{"compound": "the reaction Si3H8* → SiH3SiHSiH3* + H* on Si-terminated TiSi(210) (axes b < c < a)", "method": "rev-vdW-DF2", "remark": "it probably has a faster way to split", "Si-H distance in the transition state (breaking bond) [Å]": 2.40, "magnitude of the transition state's imaginary frequency (rigid slab) [cm-1]": 679, "net Bader charge on the adsorbate in the transition state [e]": -1.31, "zero-point correction to the forward barrier [eV]": -0.14}
{"compound": "SiH3OC(CH3)(CHC(CH3)(O))* → SiH2OC(CH3)(CHC(CH3)(O))* + H* on Ni/Si-terminated NiSi(111)", "method": "rev-vdW-DF2", "remark": "the barrier may be too low, as DFT didn't follow the whole path", "Si-H distance in the transition state (breaking bond) [Å]": 2.24, "magnitude of the transition state's imaginary frequency (rigid slab) [cm-1]": 373, "net Bader charge on the adsorbate in the transition state [e]": -1.69, "zero-point correction to the forward barrier [eV]": -0.09}
{"compound": "surface reaction cyclo[C(CH2CH3)(SiH2)CHCHCHCH]* → cyclo[C(CH2CH3)(SiH)CHCHCHCH]* + H* on a CsCl-type RuSi(110) surface terminated by both Ru and Si", "method": "rev-vdW-DF2", "Si-H distance in the transition state (breaking bond) [Å]": 3.40, "magnitude of the transition state's imaginary frequency (rigid slab) [cm-1]": 489, "net Bader charge on the adsorbate in the transition state [e]": -0.14, "zero-point correction to the forward barrier [eV]": -0.09}
{"compound": "the reaction SiH2F* → SiHF* + H* on W(110)", "method": "rev-vdW-DF2", "Si-H distance in the transition state (breaking bond) [Å]": 2.24, "magnitude of the transition state's imaginary frequency (rigid slab) [cm-1]": 433, "net Bader charge on the adsorbate in the transition state [e]": -0.65}
{"compound": "SiH2OC(CH3)(CHC(CH3)(O))* → SiHOC(CH3)(CHC(CH3)(O))* + H* on Co/Si-terminated CoSi2(110)", "method": "rev-vdW-DF2", "Si-H distance in the transition state (breaking bond) [Å]": 2.38, "magnitude of the transition state's imaginary frequency (rigid slab) [cm-1]": 381, "net Bader charge on the adsorbate in the transition state [e]": -1.80, "zero-point correction to the forward barrier [eV]": -0.06}
{"compound": "SiH4* + Cl* -> SiH3* + HCl* step on the Si-terminated Mo3Si(110) slab", "method": "rev-vdW-DF2", "Si-H distance in the transition state (breaking bond) [Å]": 2.09, "H-Cl distance in the transition state (forming bond) [Å]": 1.51, "magnitude of the transition state's imaginary frequency (rigid slab) [cm-1]": 501, "net Bader charge on the adsorbate in the transition state [e]": -0.44, "zero-point correction to the forward barrier [eV]": -0.12}
{"compound": "dissociation of adsorbed SiH3I into adsorbed SiH2I and H on Si/Ti-terminated C54 TiSi2(131) (a < b < c setting)", "method": "rev-vdW-DF2", "remark": "it probably has a faster way to split", "Si-H distance in the transition state (breaking bond) [Å]": 1.92, "magnitude of the transition state's imaginary frequency (rigid slab) [cm-1]": 138, "net Bader charge on the adsorbate in the transition state [e]": -0.81, "zero-point correction to the forward barrier [eV]": -0.07}
{"compound": "SiH4* dissociation to SiH3* + H* on Cl/Rh(111) with 7.0 Cl atoms/nm²", "system": "simulation cell of 1.01 nm² in the surface plane", "method": "rev-vdW-DF2", "Si-H distance in the transition state (breaking bond) [Å]": 2.17, "magnitude of the transition state's imaginary frequency (rigid slab) [cm-1]": 256, "net Bader charge on the adsorbate in the transition state [e]": 0.85, "zero-point correction to the forward barrier [eV]": -0.02}
{"compound": "elementary step SiH2* + * → SiH* + H* on Mo(111)", "method": "rev-vdW-DF2", "Si-H distance in the transition state (breaking bond) [Å]": 1.82, "magnitude of the transition state's imaginary frequency (rigid slab) [cm-1]": 461, "net Bader charge on the adsorbate in the transition state [e]": -0.72, "zero-point correction to the forward barrier [eV]": -0.04}
{"compound": "SiH2Cl* dissociation to SiHCl* + H* on Ni-terminated δ-Ni2Si(100) (cell axes ordered b < a < c)", "method": "rev-vdW-DF2", "Si-H distance in the transition state (breaking bond) [Å]": 2.27, "magnitude of the transition state's imaginary frequency (rigid slab) [cm-1]": 535, "net Bader charge on the adsorbate in the transition state [e]": 0.12, "zero-point correction to the forward barrier [eV]": -0.07}
{"compound": "H transfer to the surface, SiH2OC(CF3)(CHC(CF3)(O))* → SiHOC(CF3)(CHC(CF3)(O))* + H*, on Ru(0001)", "method": "rev-vdW-DF2", "Si-H distance in the transition state (breaking bond) [Å]": 2.30, "magnitude of the transition state's imaginary frequency (rigid slab) [cm-1]": 390, "net Bader charge on the adsorbate in the transition state [e]": -0.74}
{"compound": "the reaction SiH2F* → SiHF* + H* on Co/Si-terminated CoSi(100)", "method": "rev-vdW-DF2", "Si-H distance in the transition state (breaking bond) [Å]": 2.37, "magnitude of the transition state's imaginary frequency (rigid slab) [cm-1]": 56, "net Bader charge on the adsorbate in the transition state [e]": -0.08, "zero-point correction to the forward barrier [eV]": -0.08}
{"compound": "the reaction SiH3Br* → SiH2Br* + H* on Si-terminated tetragonal WSi2(112)", "method": "rev-vdW-DF2", "Si-H distance in the transition state (breaking bond) [Å]": 1.71, "magnitude of the transition state's imaginary frequency (rigid slab) [cm-1]": 78, "net Bader charge on the adsorbate in the transition state [e]": -0.35, "zero-point correction to the forward barrier [eV]": -0.04}
{"compound": "the reaction Si2H6* + F* → SiH3SiH2* + HF* on Si-terminated hexagonal MoSi2(10-11)", "method": "rev-vdW-DF2", "Si-H distance in the transition state (breaking bond) [Å]": 1.95, "H-F distance in the transition state (forming bond) [Å]": 1.17, "magnitude of the transition state's imaginary frequency (rigid slab) [cm-1]": 714, "net Bader charge on the adsorbate in the transition state [e]": -0.34, "zero-point correction to the forward barrier [eV]": -0.09}